Calculated properties

Formula; System; Functional; Remark; Result
gas-phase reaction Ru(C2H5)Cp(CO)2 + Si(OH)(OSiH3)3 → Ru(OSi(OSiH3)3)Cp(CO)2 + C2H6; "second reactant: a molecular model of a lone silanol; surface modeled: silica"; PBE0-D3(BJ)//ωB97X-D3(BJ); not checked against measurements; enthalpy change from reactants to products at 298 K -19.0 kJ mol⁻¹
gas-phase proton-transfer reaction GeH3NH2 + NH3 → GeH2(NH2)2 + H2; -; PBE0-D3(BJ)//ωB97X-D3(BJ); -; enthalpy change from reactants to products at 298 K -0.3 kJ mol⁻¹
reaction of SiH2I2 with SiHCl3 to form SiH2ISiCl3 and HI in the gas phase; -; ωB97M-V//ωB97X-D3(BJ); not checked against measurements; "enthalpy change from reactants to products at 298 K 75.2 kJ mol⁻¹; Gibbs free energy change for the reaction at 100 °C and 1 bar 80.0 kJ mol⁻¹; Gibbs free energy change for the reaction at 200 °C and 1 bar 81.8 kJ mol⁻¹; Gibbs free energy change for the reaction at 300 °C and 1 bar 83.7 kJ mol⁻¹; Gibbs free energy change for the reaction at 400 °C and 1 bar 85.5 kJ mol⁻¹"
the gas-phase protolysis Ta(CH3)3Cl2 + CH3SH → Ta(CH3S)(CH3)3Cl + HCl; -; PBE0-D3(BJ)//ωB97X-D3(BJ); the same calculation in ωB97M-V missed its lab check on transition metals' reaction enthalpies; enthalpy change from reactants to products at 298 K 59.8 kJ mol⁻¹
the gas-phase ligand exchange RuHF4 + AlH3 → RuH2F3 + AlH2F; -; r2SCAN-D4//ωB97X-D3(BJ); "not checked against measurements; a species has a lower, rearranged form; a species is a high-lying doublet, not what would really form"; enthalpy change from reactants to products at 298 K -55.6 kJ mol⁻¹
the gas-phase addition MoOCl4 + SiH3N(CH3)2 → Mo(N(CH3)2)(SiH3O)Cl4; -; PBE0-D3(BJ)//ωB97X-D3(BJ) (ωB97X-V for some structures); not checked against measurements; enthalpy change from reactants to products at 298 K -43.9 kJ mol⁻¹
gas-phase abstraction Al(CH3CH(CH3)O)(CH3)2 + CF3 → Al(CH3CH(CH3)O)(CH2)(CH3) + CHF3; -; CCSD(T)//ωB97X-D3(BJ); -; enthalpy change from reactants to products at 298 K -35.0 kJ mol⁻¹
GaH(CH3)2 + SiH4 → GaH2(CH3) + SiH3CH3 (gas-phase ligand exchange); -; ωB97M-V//ωB97X-D3(BJ); not checked against measurements; "enthalpy change from reactants to products at 298 K -8.7 kJ mol⁻¹; Gibbs free energy change for the reaction at 100 °C and 1 bar -12.1 kJ mol⁻¹; Gibbs free energy change for the reaction at 200 °C and 1 bar -13.4 kJ mol⁻¹; Gibbs free energy change for the reaction at 300 °C and 1 bar -14.8 kJ mol⁻¹; Gibbs free energy change for the reaction at 400 °C and 1 bar -16.3 kJ mol⁻¹"
gas-phase reaction HfCp2Cl2 + cyclo[CH2SiH2CH2SiH2] → Hf(CH2SiH2CH2SiH2(cyclo[CHCHCHCHCH]))CpCl2; "second reactant: a molecular model of a carbosilane ring of two Si; surface modeled: a low-k organosilicate"; PW6B95-D3(BJ)//ωB97X-D3(BJ); not checked against measurements; enthalpy change from reactants to products at 298 K 59.3 kJ mol⁻¹
protolysis reaction ZrF4(g) + (CH3)2NNH2(g) → Zr(CH3N(CH3)NH)F3(g) + HF(g); -; PBE0-D3(BJ)//ωB97X-D3(BJ); the same calculation in ωB97M-V missed its lab check on transition metals' reaction enthalpies; enthalpy change from reactants to products at 298 K 49.0 kJ mol⁻¹
HfHCl3 + AlH3 → HfH2Cl2 + AlH2Cl (gas-phase ligand exchange); -; PW6B95-D3(BJ)//ωB97X-D3(BJ); not checked against measurements; enthalpy change from reactants to products at 298 K 48.9 kJ mol⁻¹
gas-phase silylation Rh(acac)(cod) + SiH2Cl2 → Rh(SiHCl2)(cod) + Hacac; Hacac: acetylacetone (enol), acac: acetylacetonate, cod: 1,5-cyclooctadiene; PW6B95-D3(BJ)//ωB97X-D3(BJ); "not checked against measurements; an atom bridges the metal and another atom in the product"; enthalpy change from reactants to products at 298 K 81.6 kJ mol⁻¹